We ran HSE on C10H14O4Pt (P-1) and found that its computed smallest direct gap is 3.657 eV.

When hexagonal ZrTaCrC (P-6m2) is calculated with PET-OMat-S (machine-learned potential), the wavenumber of the lowest-lying optical phonon at the Brillouin zone centre (negative if imaginary) is -56.89 cm⁻¹.

When monoclinic SrMg3PbN4 (Cm) (+1.5% [001] uniaxial strain) is calculated with GGA-PBEsol, the E_strained − E_unstrained is 0.790 meV atom⁻¹ and the tension-positive uniaxial stress is 1.095 GPa.

We ran HSE on tetragonal Ti3Pt4Bi4 (I-42m) (+1% (100) biaxial strain) and found that its computed smallest direct gap is 1.499 eV, its E_strained − E_unstrained is 1.806 meV atom⁻¹ and its average in-plane stress (σxx + σyy)/2 (tensile > 0) is 1.369 GPa.

When orthorhombic ordered CdSe0.125Te0.875 (Pmm2) is calculated with GGA-PBEsol, the shear sound speed (polycrystalline) is 1.564 km/s and the Debye temperature from elastic constants is 162.6 K.

When rhombohedral tantalum diselenide (R3m) (6 GPa) is calculated with DFT-LDA, the density of states within about 0.2 eV of the Fermi energy is 0.746 states/eV per atom and the average Fermi velocity is 3.053 10⁵ m/s.

When trigonal KWOsO6 (P312) is calculated with HSE, the onset energy of strong light absorption (abs. coeff. 10/μm) is 3.693 eV, the reflectance R at λ = 589 nm is 14.13 %, the real refractive index (589 nm) is 2.205, the absorption index k at 589 nm is 0.000, the real refractive index (193 nm) is 2.064 and the absorption index k at 193 nm is 1.112.

When tetragonal MgCu2SiS4 (I-42m) is calculated with N12, the Debye temperature from elastic constants is 385.5 K.

We ran LDA+SOC on Mn2FePtNi2 (P3m1) and found that its magnetic moment is 1.8 μB per atom.

We ran GAM on tetragonal Au2NiSn (P4/mmm) and found that its wavenumber of the lowest-lying optical phonon at the Brillouin zone centre (negative if imaginary) is 71.11 cm⁻¹.

We ran MACE-MPA-0 (machine-learned potential) on cubic iron trihydride (Pm-3m) and found that its polycrystalline longitudinal sound velocity is 8.753 km/s, its shear sound speed (polycrystalline) is 5.162 km/s and its Debye temperature from elastic constants is 1030 K.

We ran MACE-MPA-0 (machine-learned potential) on rhombohedral Sc3Al2Ga2N7 (R3m) and found that its C44 is 100.5 GPa, its polycrystalline Poisson's ratio ν (Hill average) is 0.278, its polycrystalline longitudinal sound velocity is 8.645 km/s, its shear sound speed (polycrystalline) is 4.795 km/s and its Debye temperature from elastic constants is 735.2 K.